Simulation summary

| crystal | symmetry | case | theory | remark | result |
|---|---|---|---|---|---|
| OH-terminated α-cristobalite SiO₂(101) with 4.9 OH nm⁻² as single silanols | - | reaction O-SiH2(NHtBu)* + OH → O-SiH(NHtBu)* + H2O (hydrogen abstraction by a radical; following O-H* + SiH2(NHtBu)2 → O-SiH2(NHtBu)* + tBuNH2; the grafted Si is bonded to one O of the surface), slab area 1.63 nm² per cell | rev-vdW-DF2//r²SCAN+rVV10 | not checked against measurements | overall reaction energy ΔE (isolated reactants → isolated products) -1.44 eV; ΔE (separated reactants → adsorbed products, before desorption) -1.60 eV; energy change on desorption of the product molecule (adsorbed → gas) 0.16 eV |
| Cu (fcc) sigma-9 (221)[1-10] symmetric tilt boundary containing Hf | - | area per solute atom of 0.77 nm² | DFT-r2SCAN | only its sign was checked against measurements | Rice-Wang ΔW_sep per solute, no solute migration to a better surface site after cleavage (< 0 embrittling) 0.62 eV; change in the Griffith work of interfacial separation due to the solute (solute left at the site where cleavage finds it) 0.13 J/m2 |
| 4H-carborundum | - | defect pair of a Mg substitutional on Si and a Ga substitutional on Si, 4H polytype, charge -1, spin 1, on the hexagonal site of Si and the quasi-cubic site of Si, about C1 symmetry, nucleus: C with 3 Si at 1.85 to 1.87 Å and 1 Mg at 2.16 Å, 3.53 Å from the atom with the most spin | PBEsol on HSE06 geometries | the ground state is unsure | A_iso(¹³C) 11.4 MHz; ¹³C anisotropic hyperfine parameter b (A∥ = a + 2b) 15.9 MHz; spin density integrated over the atom's Voronoi cell 0.344 electrons |
| amorphous indium-zinc oxide (2:1 In:Zn) | - | nearest metal to an H on metal at an O vacancy holding one H (charge +1) | r²SCAN ΔSCF | not checked against measurements; a learned potential made the glass; some sites include a lasting rearrangement of the glass | intersite spread in the chemical shift of the Zn 2p photoelectron binding energy (1σ, restricted to the 7 sites where that atom is Zn) 0.26 eV |
| hafnium zirconate (HfZrO₄) | No. 7 | Ag substitutional on Hf, total magnetic moment 0 μB for q = -1 and 1 μB for q = -2 | DFT-r2SCAN | such energies were too low in their lab check | vertical luminescence energy for conduction-band electron capture, initial defect charge -1 2.20 eV; vertical photoionization energy for electron emission from charge state -2 3.97 eV |
| the reaction Ir(C2H4)2(acac)(g) + 9/2 CH3OH(g) → Ir(s) + Hacac(g) + 9/2 HCHO(g) + 4 CH4(g) | - | Hacac: acetylacetone (enol), acac: acetylacetonate | RPBE//rev-vdW-DF2 | this method missed its lab check, putting depositions too far uphill | ΔEel for the reaction -0.69 eV; ΔG at 200 °C with each gas at 1 bar -3.97 eV; ΔG at 300 °C with each gas at 1 bar -4.52 eV; ΔG at 400 °C with each gas at 1 bar -5.06 eV |
| reaction SiH2Cl2* → SiHCl2* + H* on Si-terminated MnP-type RhSi(011) (axes b < a < c) precovered with 4.4 CH2CHCH2 per nm² | - | cell cross-section 1.58 nm^2 | harmonic transition-state theory on r²SCAN+rVV10//rev-vdW-DF2 | the same calculation in rev-vdW-DF2 missed its lab check on clean surfaces' barriers; the layer rearranges into a higher form than its reference, and a lower one may exist; DFT didn't follow the whole path | log10 of the forward rate constant in s⁻¹ at 200 °C -0.3; log10 of the forward rate constant in s⁻¹ at 300 °C 1.8; log10 of the forward rate constant in s⁻¹ at 400 °C 3.2; log10 of the reverse reaction rate per site in s⁻¹ at unit coverages and 300 °C -2.8; log10 of the unblocked reaction probability per gas-surface encounter at 300 °C (no blocking by the layer) -10.9 |
| gaseous NiCpF | - | name: (cyclopentadienyl)fluoronickel | binary-encounter-Bethe (BEB) theory on G0W0 levels//ωB97X-D3(BJ) | not checked against measurements | total ionization cross section at an incident electron energy of 10 eV 0.104 Å²; total ionization cross section at an incident electron energy of 12 eV 0.587 Å²; total ionization cross section at an incident electron energy of 15 eV 1.79 Å²; total ionization cross section at an incident electron energy of 20 eV 4.63 Å²; total ionization cross section at an incident electron energy of 30 eV 9.22 Å²; total ionization cross section at an incident electron energy of 50 eV 13.6 Å² |
| [Cd(HSO₄)(H₂O)₅]+ (solvent: water) | - | octahedral, singlet, ligand bound by 1 sulfuryl O, protonated at sulfuryl O; ligand, in any protonation state: sulfate | ωB97M-V/SMD//B3LYP-D4 with 12 explicit outer waters | - | net IAO charge on the outer-sphere waters 0.46 e |
| ZrO₂:Mg,Mo (3.12 and 3.12 cat%, respectively) in the monoclinic P21/c phase | - | σ = 0, single SQS configuration, Zr₃₀MgMoO₆₄ | DFT-r2SCAN | not checked against measurements | E − E_Pca2_1 -47.7 meV per formula unit |
| As vacancy complexed with 2 F near the Al₂O₃/Ga-terminated GaAs(001) heterointerface | - | 1.7 Å below interface 1 on the GaAs side, top Al₂O₃/cation-terminated GaAs(001) interface | DFT-HSE06 | one site in one model; the defect moves or rebonds away from this site; includes a wider rearrangement of the stack; a lower state of another sort isn't counted; not checked against measurements | E_pass (vs. F₂ molecules, EF at GaAs midgap, exothermic if negative) -8.05 eV; passivation reaction energy (negative if exothermic) from 2 HF, releasing H2 (Fermi level at mid-gap of GaAs) -2.24 eV |
| dissociation step *CCHCHCHCCC → *CCHCHCHC + *C2 on the (110) facet of RuAl terminated by both Al and Ru | - | - | r²SCAN+rVV10//rev-vdW-DF2 | not checked against measurements; the slab's lower magnetic state isn't used | energy of reaction with all species adsorbed separately -0.36 eV |
| the aqueous oxidation of the Ge-Si bond of Ge(OH)2-Si on an edge of a ten-atom cage cut from silicon and capped with H, as on a (100) face, with Si elsewhere (a cluster model of SiGe) by HO2⁻ | - | 3 further explicit waters, etchant at 1 mol/L, multistep oxidation | ωB97M-V/SMD//B3LYP-D4 | this method missed its lab check; the change with temperature is unreliable; ωB97M-V's barriers for Ge and SiGe are far above those from measured etch rates | overall free-energy barrier ΔG‡ (80 °C, largest climb from the reactants or any earlier minimum) 35.7 kJ mol⁻¹; log10 of the reaction rate per bond in 1/s from the Eyring equation at 80 °C with 1 M etchant 7.6 |
| a single Ir adatom at a close-packed step of Nb(110) | - | - | r²SCAN+rVV10 | this method missed its lab check on metal adatoms; the adatom is metastable, as it's lower once it enters or rearranges the surface; the slab's magnetism may be an artefact | adsorption energy at the base of the step, with respect to an isolated atom (negative means binding) -8.392 eV |
| corundum (aluminum(III) oxide) | - | defect pair of a Zr substitutional on Al and an Y substitutional on Al, charge 0, spin 1/2, about C3 symmetry, nucleus: Y with 6 O at 2.08 to 2.28 Å, part of the defect, 2.86 Å from the atom with the most spin | DD-PBE0 on HSE06 geometries | - | spin density integrated over the atom's Voronoi cell 0.094 electrons |
| baddeleyite-type hafnium(IV) oxide | - | defect pair of an In substitutional on Hf and a C substitutional on O, charge +3, on the O site with 3 Hf at 2.04 to 2.14 Å, atom: C with 3 O at 1.40 to 1.45 Å, 1 In at 2.15 Å and 2 Hf at 2.77 to 2.82 Å, part of the defect | PBEsol ΔSCF on r²SCAN geometries | such values missed their lab check | C 1s core-level shift with respect to the carbon interstitial in the +4 charge state -2.87 eV |
| gas-phase reaction of Ni(PF₃)₃ with CH₄ giving the oxidative-addition product NiH(CH₃)(PF₃)₃ | - | - | PW6B95-D3(BJ)//ωB97X-D3(BJ) | the same calculation in ωB97M-V missed its lab check on transition metals' reaction enthalpies; a species has a lower, rearranged form | ΔH_rxn at 298 K 90.9 kJ mol⁻¹ |
| amorphous indium-zinc oxide (1:5 In:Zn) | - | Zn atom (bonded to 4 O; 3.11 Å from the defect) at an O vacancy with one H 2.7 Å away (charge -1; as H on metal; the missing O was bonded to 4 Zn; the metals nearest to the vacant site are Zn at 1.6 Å, Zn at 1.7 Å, Zn at 1.7 Å, Zn at 2.8 Å and Zn at 3.1 Å) | LAK on r²SCAN geometries | such values missed their lab check; a learned potential made the glass; metals trap two of the electrons, and in HSE06 such forms are almost never as stable as charge +1 | ⁶⁷Zn quadrupole coupling C_Q (eQV_zz/h) 14.2 MHz |
| protonolysis reaction SiH₃N(CH₃)₂(g) + H₂O₂(g) → SiH₃OOH(g) + HN(CH₃)₂(g) | - | - | CCSD(T)//ωB97X-D3(BJ) | the same calculation in ωB97M-V missed its lab check on activation energies | Δ‡H at 298 K (singlet PES, referenced to separated reactants) 44.1 kJ mol⁻¹ |
| O vacancy near the interface of SiO₂ on Si₀.₅Ge₀.₅(001) strained to Si | - | 5.7 Å into the amorphous SiO2 from interface 1, total charge 0, reaction: Si-Si + H2 → Si-H + H-Si | RPBE | one path at one site in one model; not checked against measurements | ETS − EFS 2.85 eV |
| V_Si-2H complex near the Si₃N₄/Si(001) interface | - | in the silicon, 1.2 Å away from interface 1 | DFT-HSE06 | one site in one model; includes a wider rearrangement of the stack; the carrier is trapped on other atoms nearby; not checked against measurements | passivation reaction energy ΔEr (products minus reactants, H₂ molecules as the atom reservoir, EF at mid-gap of Si) -1.96 eV |
| amorphous gallium-zinc oxide (5:1 Ga:Zn) | - | O atom (bonded to 4 Ga; to 3 Ga without the defect; 2.56 Å from the defect) at interstitial H (charge -1; as H on metal; nearest metals Zn at 1.7 Å, Ga at 1.7 Å, Zn at 2.8 Å, Ga at 3.1 Å and Ga at 3.1 Å) | LAK on r²SCAN geometries | such values missed their lab check; a learned potential made the glass; usually not the lowest form at this charge; the sign means little, as η is near 1 | oxygen-17 quadrupolar coupling C_Q -1.61 MHz |
| reaction Si2H6* → SiH3SiH2* + H* on Si-terminated IrSi(011) (axes b < a < c) precovered with 4.4 PF3 per nm² | - | cell cross-section 1.57 nm^2 | harmonic transition-state theory on optB88-vdW//rev-vdW-DF2 | the same calculation in rev-vdW-DF2 missed its lab check on clean surfaces' barriers; the surface itself rearranges; a bond is so stretched that an adsorbate may be little more than its pieces; the saddle has no imaginary mode on a rigid slab | log10 of the reverse reaction rate per site in s⁻¹ at unit coverages and 300 °C 10.0 |
| gallium mononitride (GaN) | - | Pt substitutional on Ga, charge +2, spin 1/2, about Cs symmetry, nucleus: Ga with 4 N at 1.93 to 2.02 Å, 3.27 Å from the atom with the most spin, mean of 2 alike | PBEsol on HSE06 geometries | the isotropic part lacks core polarization | gallium-69 contact hyperfine constant 18.8 MHz; dipolar hyperfine coupling T(⁶⁹Ga) (A∥ = A_iso + 2T) 3.18 MHz |
| amorphous In-Ga-Zn oxide (In:Ga:Zn = 2:1:3) | - | Ga atom (bonded to 5 O; to 4 O without the defect; 3.79 Å from the defect) at interstitial H (charge +1; as a hydroxyl; nearest metals Zn at 2.4 Å, Zn at 2.5 Å, In at 2.5 Å, Ga at 2.7 Å and In at 2.7 Å) | DFT-r2SCAN | such values missed their lab check; a learned potential made the glass; includes a lasting rearrangement of the glass | C_Q(⁷¹Ga) 14.4 MHz; ηQ 0.59 |
| ZnTe | F-43m | Sb on Zn's site, charge +1, no free-carrier scattering, 1e20 defects/cm³ | HSE06 (partly with r²SCAN force constants) + T-matrix and Boltzmann transport | the same calculation in r2SCAN missed its lab check on dopants that give free carriers; the defect's scattering is probably a little low; from a small supercell, whose images affect the defect strongly | lattice thermal conductivity at 300 K with defect scattering from force-constant changes only 7.19 W m⁻¹ K⁻¹ |
| H-terminated Si₀.₅Ge₀.₅(100)-(2×1) with one H per dimer atom | - | etch step (*Ge)2(*SiH)Ge• + NF3(g) → (*Ge)2(*SiH)GeF + NF2(g) (the dangling bond taking F from NF3), supercell cross-section 1.22 nm² | HSE06-D3(BJ)//r²SCAN+rVV10 | this method missed its lab check on barriers; one random arrangement of the alloy; semilocal DFT tends to lower or remove radicals' barriers | forward barrier from the adsorbed state 0.32 eV; transition-state energy relative to the separated reactants 0.19 eV; activation energy of the reverse reaction starting from the adsorbed products 2.59 eV; overall energy barrier (largest increase from any state to a subsequent one, including desorption) 0.32 eV |
| amorphous indium-gallium oxide (1:5 In:Ga) | - | O atom (bonded to 1 In and 2 Ga; 1.62 Å from the defect) at an O vacancy holding two H (charge +2; as one H on metal and a hydroxyl; the missing O was bonded to 3 Ga; nearest metals Ga at 1.8 Å, Ga at 2.1 Å, Ga at 2.1 Å, Ga at 3.1 Å and Ga at 3.6 Å) | DFT-r2SCAN | not checked against measurements; a learned potential made the glass; without the cell's charged background, about 0.2 eV higher per unit of positive charge; with the core hole its sign may differ | initial-state O 1s core-level shift (CLS) from the mean O binding energy in the defect-free film 0.23 eV; ΔEB(O 1s, initial state) with respect to the same site in the defect-free cell 0.66 eV |
| amorphous SiBCN with 8% H (modelled as Si28B24N54C8H10) | - | reaction Si-N + HBr → Si-Br + H-N of one molecule with one Si-N bond, at one 1.67 Å bond picked as typical, with the attacked Si bonded to 3 N and 1 C, and the leaving N to 3 Si at angles of 124° and 140° to the bond | PBE0-D3(BJ) on r²SCAN+rVV10 geometries | not checked against measurements; the glass is a bond-switching model; other bonds change too; this glass's gap and easiest reactions may be those of defects | relative energy ΔE of the reactant complex (free gas + empty glass = 0) 6.11 eV |
| zirconium boride (ZrB₂) | No. 191 | Fᵢ migration | RPBE on rescaled r²SCAN geometries | not checked against measurements | classical energy barrier to three-dimensional migration (no ZPE) 1.39 eV; energy barrier to diffusion in 3D with zero-point vibrational energy from r2SCAN 1.36 eV |
| titanium disilicide (TiSi₂) | No. 63 | C49 (a < c < b), tension along [100] with the remaining stresses relaxed | RPBE | the same calculation in r2SCAN missed its lab check; in r2SCAN an instability sets in before the peak | ideal tensile strength (first maximum of the true stress) 20.5 GPa |
| lone Ru adatom at an A step (square microfacet) of Ru(0001), with Mn at every third step-edge site | - | - | RPBE | the same calculation in r2SCAN+rVV10 missed its lab check on metal adatoms; the added element's arrangement is assumed | adsorption energy at the base of the step, with respect to an isolated atom (negative means binding) -5.735 eV |